DFT-LDA run on TiMoN(100) (I4̄m2, #119), d_slab = 8.5 Å finished: workfunction = 4.1 eV
GGA-PBE run on CoCuSi₂, film, in (010) orientation,, around 12 Å in thickness, indices relative to the ordered structure's axes, outermost Cu exchanged for Li finished: workfunction = 2.5 eV
GGA-PBE run on TaWMo(100) (I4mm, #107), d_slab = 4.8 Å finished: workfunction = 3.2 eV
GGA-PBEsol run on LuAl₃(0001) (P6₃/mmc, #194), d_slab = 9.2 Å finished: workfunction = 4.1 eV
GGA-PBE run on TiTaAl₄(010) (Amm2, #38), d_slab = 7.7 Å finished: workfunction = 4.3 eV
GGA-PBEsol run on CdZnO₂(010) (Pmn2₁, #31), d_slab = 18.3 Å finished: workfunction = 5.6 eV
GGA-PBE run on BeSnAs₂(112̄0) (R3m, #160), d_slab = 5.9 Å finished: workfunction = 5.1 eV
GGA-PBEsol run on LaY(112̄0) (P6̄m2, #187), d_slab = 9.0 Å finished: workfunction = 2.9 eV